Calculated properties

With LC-ωPBE-D3(BJ)/SMD//B3LYP-D4 with no outer waters, we obtain for the aqueous conversion of [Cu(NH3)5(H2O)]³⁺ (octahedral, triplet) to [Cu(NH3)5(H2O)]³⁺ (octahedral, singlet) (remark: not checked against measurements) a standard Gibbs energy change at 25 °C of 0.2 kJ/mol.